Computed values

With AM05, we obtain for θ-Al₂O₃ (under uniaxial strain of +1.6% in the [010] direction) a mean electron mass of 0.38 m_e.

Calculations on GeSiN₂O in Cm, #8 (biaxially strained by -2.25% in the (100) plane) with PET-MAD-S 1.6 (machine-learned potential) yield an energy relative to the unstrained cell of 12.75 meV/atom and a mean in-plane stress, positive in tension of -7.195 GPa.

Calculations on Ag with DFT-LDA yield a density of states within about 0.2 eV of the Fermi level of 0.256 states/eV per atom, a mean Fermi velocity of 14.36 10⁵ m/s, a shear modulus (Hill average) of 37.69 GPa, a Young's modulus (Hill average) of 103.7 GPa, an elastic constant C11 of 165.9 GPa and an elastic constant C12 of 126.0 GPa. Experiment gives it a shear modulus of 30.3 GPa (293 K, isotropic aggregate), a Young's modulus of 79 GPa (polycrystal, 291 K, worked, static or longitudinal vibrations), a C11 of 120 GPa (fcc, single crystal, 298 K) and a C12 of 93.67 GPa (fcc, single crystal, 300 K).

Calculations on B27 TiSi with GGA-PBE yield a volume of 14.9 Å³/atom.

With GGA-PBEsol, we obtain for CoRu in Pm3̄m, #221 (in the CoFe lattice) a net moment of 0.67 μB/atom.

Calculations on matlockite-type BaFCl in P4/nmm, #129 (biaxially strained by +1.6% in the (001) plane) with HSE06@PBE yield a calculated smallest direct gap of 6.938 eV.

Calculations on SnWO5 in I4mm (at 3 GPa) with HSE06@PBE yield a calculated band gap of 3.99 eV.

Calculations on CdHgSTe in P3m1, #156 (biaxially strained by -0.5% in the (0001) plane) with Stillinger-Weber (force field) yield an energy relative to the unstrained cell of 0.415 meV/atom and a mean in-plane stress, positive in tension of -0.454 GPa.